Simulation summary

PBEsol ΔSCF on r2SCAN+rVV10 geometries gives a surface Sn atom (bonded to 6 O; 2.0 Å below the surface's top heavy atom; one of 12 alike) of hydroxylated rutile SnO2(110), with 4.7 terminal OH and 4.7 bridging OH per nm² (remark: its lab check passed, but had no case like this) a Sn 3d5/2 CLS relative to the substrate component of 0.09 eV.
PBEsol ΔSCF on r2SCAN+rVV10 geometries gives a Sn atom (in C8H25N4Sn; bonded to 4 N, and to O of the surface) of reacted Sn(NMe2)4 (turned into C8H25N4Sn (with H from the slab, on O)) on a-SiO2 with OH coverage of 4.1 nm⁻² (adsorbed at an areal density of 0.69/nm²) (remark: not checked against measurements; one small patch, and a learned potential made the glass; the surface is metastable, as it has a lower form; other products may be lower) a core-level Sn 3d5/2 binding-energy shift (relative to Sn bonded to 4 N in gaseous Sn(NMe2)4) of 0.52 eV.